DFT results

At the r2SCAN level, an O atom (bonded to 1 In, 1 Ga and 2 Zn; 3.72 Å from the defect) at interstitial H (charge -1; as a hydroxyl; nearest metals Ga at 2.5 Å, Ga at 2.6 Å, Zn at 2.6 Å, In at 2.7 Å and Ga at 2.8 Å) in amorphous InGaZnO$_{4}$ cooled from the melt at 270 K/ps (remark: not checked against measurements; a learned potential made the glass; it may ionize in a larger cell; metals trap two of the electrons, and in HSE06 such forms are almost never as stable as charge +1; includes a lasting rearrangement of the glass; without the cell's charged background, about 0.2 eV higher per unit of positive charge; with the core hole its sign may differ) shows a ΔE$_{B}$(O 1s, initial state) with respect to the pristine-film O average of 0.36 eV and an initial-state oxygen 1s core-electron binding energy minus that of the same atom without the defect of -0.20 eV.